Computed values

[HLE17] RbAlPH (P63mc), (11-20) surface, 5.9 Å film: conduction band minimum below the vacuum level = 2.67 eV
[HSE06] Ge2Si5C(010) slab (Cm), 3.7 Å thick film: conduction band minimum below the vacuum level = 4.42 eV
[rMS-RPBEl] PdTeI(001) slab (P4_2/mmc), 11.2 Å thick film: conduction band minimum below the vacuum level = 5.20 eV
[r2SCAN+D3(BJ)] Hf4SSe6Te (Cm), two-dimensional structure, 2L: conduction band minimum below the vacuum level = 4.93 eV
[TM] KLiCu2Cl4(100) slab (I222), 12.7 Å thick film: conduction band minimum below the vacuum level = 2.81 eV
[HSE06] Tl2HgBr4(001) slab (C2/m), 22.2 Å thick film: conduction band minimum below the vacuum level = 3.36 eV
[HSE12] Cd2ZnSe3(010) slab (Imm2), 18.9 Å thick film: conduction band minimum below the vacuum level = 4.11 eV
[HSE06] Cd3Se2Te(010) slab (Cc), 3.8 Å thick film: conduction band minimum below the vacuum level = 3.47 eV